Simulation summary

| compound | symmetry | functional | result |
|---|---|---|---|
| triclinic Ni5Pt7 | P-1, No. 2 | r2SCAN | nearest neighbours (Ni–Pt) 2.56 Å |
| orthorhombic Ca2LaIr2 | Immm, No. 71 | r2SCAN | nearest neighbours (Ir–Ir) 2.59 Å; nearest neighbours (La–Ir) 2.84 Å; nearest neighbours (Ca–Ir) 3.12 Å |
| orthorhombic YbIn2S4 | Cccm, No. 66 | r2SCAN | nearest neighbours (In–S) 2.44 Å; nearest neighbours (Yb–S) 2.96 Å |
| PdGa2 | Cmce | r2SCAN | nearest neighbours (Pd–Ga) 2.57 Å |
| hexagonal Hf2MnNi3 | P6_3/mmc, No. 194 | r2SCAN | nearest neighbours (Ni–Ni) 2.44 Å; nearest neighbours (Mn–Ni) 2.46 Å; nearest neighbours (Hf–Ni) 2.85 Å |
| orthorhombic HfPSe | Immm, No. 71 | r2SCAN | nearest neighbours (P–P) 2.30 Å; nearest neighbours (Hf–Se) 2.72 Å |
| monoclinic La4IrSn | P2_1/m, No. 11 | r2SCAN | nearest neighbours (La–Ir) 2.84 Å; nearest neighbours (La–Sn) 3.29 Å |
| orthorhombic LiEuSb | Pnma, No. 62 | r2SCAN+rVV10 | nearest neighbours (Li–Sb) 2.80 Å; nearest neighbours (Li–Eu) 3.23 Å |
| tetragonal Ta2Co2Zn | P4/mbm, No. 127 | r2SCAN | nearest neighbours (Ta–Co) 2.47 Å; nearest neighbours (Co–Zn) 2.71 Å |
| orthorhombic YMn5Si3 | Cmcm, No. 63 | r2SCAN | nearest neighbours (Mn–Si) 2.37 Å; nearest neighbours (Y–Si) 2.98 Å |
| tetragonal Al2BiP | I-42d, No. 122 | r2SCAN+rVV10 | nearest neighbours (Al–P) 2.39 Å; nearest neighbours (Al–Bi) 2.71 Å |
| triclinic C5H9NO3S | P-1, No. 2 | r2SCAN+rVV10 | nearest neighbours (H–O) 0.99 Å; nearest neighbours (C–H) 1.09 Å; nearest neighbours (C–O) 1.21 Å; nearest neighbours (C–N) 1.29 Å; nearest neighbours (C–S) 1.74 Å |
| Sc2IrPt3Sn4 | P-4m2 | r2SCAN | nearest neighbours (Pt–Sn) 2.53 Å; nearest neighbours (Ir–Sn) 2.65 Å; nearest neighbours (Sc–Sn) 3.11 Å |
| AmCm3V4O16 | C222 | r2SCAN | nearest neighbours (V–O) 1.71 Å; nearest neighbours (Am–O) 2.39 Å; nearest neighbours (Cm–O) 2.39 Å |
| CsLiBa2I6 | R3 | r2SCAN+rVV10 | nearest neighbours (Li–I) 3.03 Å; nearest neighbours (Ba–I) 3.38 Å; nearest neighbours (Cs–I) 3.67 Å |
| Sn2AsP | R3m | r2SCAN+rVV10 | nearest neighbours (Sn–P) 2.51 Å; nearest neighbours (Sn–As) 2.61 Å |
| BiPdO3 | P21/m | r2SCAN | nearest neighbours (Pd–O) 1.99 Å; nearest neighbours (Bi–O) 2.12 Å |
| triclinic C16H22ORu | P-1, No. 2 | r2SCAN+rVV10 | nearest neighbours (H–C) 1.08 Å; nearest neighbours (C–O) 1.15 Å; nearest neighbours (C–C) 1.40 Å; nearest neighbours (Ru–C) 1.88 Å |
| CuReO4 | I41cd | r2SCAN | nearest neighbours (Re–O) 1.74 Å; nearest neighbours (Cu–O) 1.90 Å |
| orthorhombic Rb3AlBi2 | Ibam, No. 72 | r2SCAN+rVV10 | nearest neighbours (Al–Bi) 2.84 Å; nearest neighbours (Rb–Bi) 3.62 Å |
| orthorhombic RaAl2S4 | Cccm, No. 66 | r2SCAN+rVV10 | nearest neighbours (Al–S) 2.24 Å; nearest neighbours (Ra–S) 3.33 Å |
| monoclinic Ba2BiNbO6 | C2/m, No. 12 | r2SCAN | nearest neighbours (Nb–O) 2.00 Å; nearest neighbours (Bi–O) 2.34 Å; nearest neighbours (Ba–O) 2.70 Å |
| Na4Mg(SCN)6 | P-31c | r2SCAN | nearest neighbours (C–N) 1.17 Å; nearest neighbours (C–S) 1.63 Å; nearest neighbours (Mg–N) 2.15 Å; nearest neighbours (Na–N) 2.50 Å; nearest neighbours (Na–S) 2.98 Å |
| orthorhombic MnNi6Ga5 | Cmmm, No. 65 | r2SCAN | nearest neighbours (Ni–Ga) 2.46 Å; nearest neighbours (Mn–Ni) 2.53 Å |